Simulation summary

Formula	Space group	Theory	Remark	Orientationally averaged electronic relative permittivity εr,∞	Long-wavelength refractive index n∞ averaged over polarisation directions
As4BaMg2Sr3	Cm, monoclinic	PBEsol	doubtful	9.122	3.020